Q: What does HSE06 give for Cu4Zn2Si2S6TeSe [Pm] (remark: doubtful: it includes the strain energy of another functional's geometry)?
A: The mixing energy relative to Cu$_{2}$ZnSiS$_{3}$Te and Cu$_{2}$ZnSiS$_{3}$Se in the Cc structure is 0.272 meV per atom.

Q: What does r²SCAN give for a Pb$_{2}$Sn$_{2}$HgS$_{5}$(010) slab [Cm] (8.3 Å film)?
A: The EA is 3.33 eV.